Simulation summary

| formula | symmetry | functional | result | expt. |
|---|---|---|---|---|
| Ir1 Sn1 Ta1 | F-43m, cubic | DFT (r2SCAN) | density 13.75 g/cm³; energy above competing phases -182 meV/atom; cohesive energy 6.73 eV/atom | - |
| Cu1 Rh1 Se3 Te1 | P-1, triclinic | DFT (r2SCAN) | density 7.27 g/cm³; energy above competing phases 44 meV/atom; cohesive energy 3.49 eV/atom; states at Fermi level 0.30 per eV per atom | - |
| L-SbOF | Pnma | r2SCAN+rVV10 | density 5.26 g/cm³; energy above competing phases 35 meV/atom; cohesive energy 4.09 eV/atom | - |
| B2 La3 N3 Ni2 | I4/mmm, tetragonal | DFT-PBE | density 7.00 g/cm³; energy above competing phases 7 meV/atom; cohesive energy 6.07 eV/atom; states at Fermi level 0.42 per eV per atom | density 6.942 g/cm³ (tetragonal, calculated from X-ray cell) |